First-principles data

r2SCAN gives a V_O complex with 2 N replacing 2 neighboring O, near the a-ZrO2/a-Al2O3 interface (within non-crystalline Al2O3, 0.1 Å from interface no. 1) (remark: one site in one model; involves a charge at which two N have bonded as N2 or its anion; a nearby site is lower; a lower state of another sort isn't counted; includes a wider rearrangement of the stack; an unsure charge correction; the same calculation in HSE06 missed its lab check) a transition level above valence band of amorphous ZrO2 (+6/+4) of 1.38 eV.